First-principles data

Formula & Space group & Method & Density of states at the Fermi energy [per eV per atom] \\
\hline
tetragonal Fe$_{2}$CaSi$_{2}$B & #123 & DFT-r2SCAN & 0.32 \\
Ca3Au4Sn4 & Immm & DFT-r2SCAN & 0.37 \\
tetragonal AgPd$_{2}$La$_{2}$ & #127 & DFT-r2SCAN & 0.74 \\
monoclinic InHf & #10 & DFT-r2SCAN & 0.72 \\
orthorhombic InZrFe$_{2}$ & #51 & DFT-r2SCAN & 0.54 \\
rhombohedral InSbS$_{2}$ & #166 & r2SCAN+rVV10 & 0.15 \\
monoclinic Sc$_{5}$LaSb$_{6}$ & #12 & r2SCAN+rVV10 & 0.14 \\
Sr3Pt4Sn4 & I-43m & DFT-r2SCAN & 0.63 \\
tetragonal In$_{3}$AuPd$_{4}$Ba$_{2}$ & #115 & DFT-r2SCAN & 0.47 \\
orthorhombic RhMnBi$_{2}$O$_{8}$ & #65 & DFT-r2SCAN & 0.21 \\
Ni3Co2Te8 & C2/m & DFT-r2SCAN & 0.53 \\
orthorhombic Ni$_{2}$YSi & #62 & DFT-r2SCAN & 0.46 \\